First-principles data

Calculations on Ag₃Ga (Imm2) with r²SCAN yield an ε″ (interband, 0.5 eV) of 65, an ε″ (interband, 0.75 eV) of 35, an ε″ (interband, 1 eV) of 31, an ε″ (interband, 1.25 eV) of 24, an ε″ (interband, 1.5 eV) of 22 and an ε″ (interband, 2 eV) of 16.
With r²SCAN, we obtain for CrRu₃ (Pmm2) a formation energy per atom of 0.05 eV per atom.
With r²SCAN, we obtain for BaPt₄B₄ (I4/m) an ωp of 3.46 eV, a Fermi velocity vF (rms) of 5.92 ×10⁵ m/s, a figure of merit ρ0λ of 25.0 ×10⁻¹⁶ Ω m², a ħω_p,min of 2.68 eV, a maximum plasma energy ħω_p of 4.64 eV and a product of bulk resistivity and mean free path (ρ0λ) along the optimal axis of 14.5 ×10⁻¹⁶ Ω m².
With r²SCAN, we obtain for ZrV₄S₈ (P6₃/mmc) a single-crystal elastic constant C11 of 144 GPa, a single-crystal elastic constant C12 of 15.7 GPa, a single-crystal elastic constant C13 of 37.2 GPa, a single-crystal elastic constant C33 of 143 GPa and a single-crystal elastic constant C44 of 47.3 GPa.